DFT results

r2SCAN+rVV10 gives Cs2NpSnTe4 (P2/m) a mean Bader charge (Cs) of 0.75 e, a mean Bader charge (Np) of 1.71 e, a mean Bader charge (Sn) of 0.77 e and a mean Bader charge (Te) of -1.00 e.
As measured, Al2SiO5 (P-1) has a band gap of 9.4 eV (kyanite, 300 K, normal-incidence specular reflectance). GW (G0W0@r2SCAN) gives kyanite (Al$_{2}$SiO$_{5}$) (P$\bar{1}$, triclinic) a theoretical band gap of 9.33 eV.
r2SCAN predicts that monoclinic Ti$_{3}$Ni$_{2}$Pd$_{2}$P$_{4}$ (Pm, monoclinic) has a mean Bader charge (Ti) of 1.52 e, a mean Bader charge (Ni) of -0.09 e, a mean Bader charge (Pd) of -0.38 e and a mean Bader charge (P) of -0.90 e.
r2SCAN gives hexagonal MgNi$_{2}$Ge (P6$_{3}$/mmc, hexagonal) a quadrupole coupling size (Ni) of 8.29 MHz, a highest NQR line (Ni) of 4.14 MHz, a field gradient Vzz (Ge) of 15.2 ×10²¹ V/m², a field gradient's asymmetry (Ge) of 0.00, a quadrupole coupling size (Ge) of 71.9 MHz and a highest NQR line (Ge) of 12.0 MHz.
r2SCAN predicts that tetragonal Li$_{2}$PbZrF$_{8}$ (I$\bar{4}$, tetragonal) has an electron density of states mass of 21 m_e, an effective density of conduction states at 300 K of 2.4e+21 per cm³, a distance to the next conduction band of 0.51 eV, a hole mass of 8.1 m_e, a hole density of states mass of 9.7 m_e and an effective density of valence states at 300 K of 7.6e+20 per cm³.
r2SCAN gives tetragonal LaPd$_{2}$BiAs (P4/nmm, tetragonal) a mean Bader basin volume (La) of 23.4 Å³, a mean Bader basin volume (Pd) of 20.5 Å³, a mean Bader basin volume (Bi) of 26.9 Å³ and a mean Bader basin volume (As) of 20.2 Å³.
r2SCAN predicts that trigonal HfZrO (P3m1, trigonal) has a states at the Fermi level of 0.24 per eV per atom.
In the lab, As2S3 (amorphous) shows a shear modulus of 6.24 GPa (glass, listed for glass transition range), a density of 3.27 g/cm³ (290 K) and a bulk modulus of 13 GPa. In the lab, As2S3 (amorphous, glass) shows a Young's modulus of 15.8 GPa and a Poisson's ratio of 0.296. r2SCAN+rVV10 predicts that anorpiment (As2S3) (P-1) has a shear modulus of 6.5 GPa, a Young's modulus of 17.3 GPa, a Poisson ratio of 0.34, a density of 3.31 g/cm³, a hydrostatic bulk modulus of 16.6 GPa and a universal anisotropy index of 20.